r2SCAN+rVV10 predicts that La4BiAs2 (Cmcm) has a Drude plasma frequency of 2.21 eV, a root-mean-square Fermi velocity of 3.15 ×10⁵ m/s, a ρ0 × λ of 33.1 ×10⁻¹⁶ Ω m², a min. plasma freq. of 1.12 eV, a maximum plasma frequency of 2.81 eV and a ρλ product along the best axis of 21.0 ×10⁻¹⁶ Ω m².

r2SCAN gives Ag2La5Sb (#140) a N(EF) of 1.00 per eV per atom.

r2SCAN gives CoMoW (#70) a ΔHf of 0.1 eV per atom.

r2SCAN gives TiGeSi (#15) a N(EF) of 0.36 per eV per atom.

r2SCAN gives Sn2Nb (#180) a first-neighbor distance r(Nb–Sn) of 2.92 Å.

r2SCAN+rVV10 predicts that MgCe3K3S8 (#166) has a volume per atom of 28 Å^3/atom.

r2SCAN+rVV10 gives HgPbKCl5 (#15) a potassium electric field gradient (Vzz) of 1.86 ×10²¹ V/m², an asymmetry parameter of the electric field gradient at K of 0.09, a K NQCC (absolute value) of 2.72 MHz, a position of the highest-frequency peak in the potassium NQR spectrum of 1.36 MHz, a lead electric field gradient (Vzz) of -17.6 ×10²¹ V/m² and an asymmetry parameter of the electric field gradient at Pb of 0.13.

r2SCAN+U gives Mo2Dy2O7 (#88) a Bader partial charge averaged over Dy sites of 2.24 e, a Bader partial charge averaged over Mo sites of 2.38 e and a Bader partial charge averaged over O sites of -1.32 e.